DFT results

B at the Σ5 (210)[001] symmetric tilt grain boundary in fcc Rh (interstitial, 1.24 solute atoms per nm²) was studied in LAK + Landauer transport (remark: the same calculation in r2SCAN missed its lab check on pure metals' clean boundaries; may not be converged), where its specific resistance added to the clean boundary's equals 0.012 fΩ m², its specific resistance equals 0.314 fΩ m², its mean electron reflection probability equals 42.7 % and its Landauer conductance per area equals 1.359 ×10¹⁵ S/m². Within PBEsol + Landauer transport, interstitially dissolved oxygen at the asymmetric 22° boundary between (10 -9 -1 7) and (5 -11 6 7) facing planes in hcp ruthenium (site ranked 129 of 136 from the most stable by a learned potential, 0.84 solute atoms per nm²) (remark: the same calculation in r2SCAN missed its lab check on pure metals' clean boundaries; the solute changed the boundary's structure) is found to have a specific resistance added to the clean boundary's of 0.060 fΩ m², a specific resistance of 0.727 fΩ m², a mean electron reflection probability (incident from the (10 -9 -1 7) grain) of 52.9 %, a mean electron reflection probability (incident from the (5 -11 6 7) grain) of 54.0 % and a Landauer conductance per area of 0.7353 ×10¹⁵ S/m². Within LAK + Landauer transport, substitutional Ti on Si sites at the (101) twin boundary in C54 TiSi2 (2.49 solute atoms per nm², with a the shortest axis and c the longest) (remark: the same calculation in r2SCAN missed its lab check on pure metals' clean boundaries; may not be converged) is found to have a specific resistance added to the clean boundary's of 1.34 fΩ m², a specific resistance of 2.31 fΩ m², a mean electron reflection probability of 59.9 % and a Landauer conductance per area of 0.2596 ×10¹⁵ S/m². Within r2SCAN + Landauer transport, interstitial F at the Σ9 (221)[1-10] symmetric tilt grain boundary in CsCl-type NiAl (1.35 solute atoms per nm²) (remark: this method missed its lab check on pure metals' clean boundaries; a lower structure may exist; may not be converged) is found to have a specific resistance added to the clean boundary's of 0.12 fΩ m², a specific resistance of 1.23 fΩ m², a mean electron reflection probability of 56.6 % and a Landauer conductance per area of 0.4601 ×10¹⁵ S/m². Within LAK + Landauer transport, O at the Σ11 (332)[1-10] STGB in fcc Cu (interstitial, 0.83 solute atoms per nm²) (remark: the same calculation in r2SCAN missed its lab check on pure metals' clean boundaries; may not be converged) is found to have a specific resistance added to the clean boundary's of 0.086 fΩ m², a specific resistance of 0.272 fΩ m², a mean electron reflection probability of 23.4 % and a Landauer conductance per area of 0.8585 ×10¹⁵ S/m². the C interstitial at the (011) twin boundary of MnP-type NiSi (3.01 solute atoms per nm²) was studied in PBEsol + Landauer transport (remark: the same calculation in r2SCAN missed its lab check on pure metals' clean boundaries; may not be converged), where its specific resistance added to the clean boundary's equals 0.020 fΩ m², its specific resistance equals 1.80 fΩ m², its mean electron reflection probability equals 50.7 % and its Landauer conductance per area equals 0.2812 ×10¹⁵ S/m². Within LAK + Landauer transport, S at the asymmetric 52.2° grain boundary (3 -4 0)/(2 -11 10) (Σ75) in CsCl-type RuAl (lowest arrangement found, 3.0 solute atoms per nm²) (remark: the same calculation in r2SCAN missed its lab check on pure metals' clean boundaries; the solute changed the boundary's structure) is found to have a specific resistance added to the clean boundary's of 0.347 fΩ m², a specific resistance of 1.76 fΩ m², a mean electron reflection probability (incident from the (3 -4 0) grain) of 70.4 %, a mean electron reflection probability (incident from the (2 -11 10) grain) of 70.6 % and a Landauer conductance per area of 0.4004 ×10¹⁵ S/m². Within PBEsol + spin-orbit coupling + Landauer transport, Cu at the Σ5 (210)[001] symmetric tilt grain boundary of Ir (fcc) (substituting for Ir, 3.03 solute atoms per nm²) (remark: the same calculation in r2SCAN missed its lab check on pure metals' clean boundaries; may not be converged) is found to have a specific resistance added to the clean boundary's of 0.264 fΩ m², a specific resistance of 0.761 fΩ m², a mean electron reflection probability of 59.8 % and a Landauer conductance per area of 0.7863 ×10¹⁵ S/m².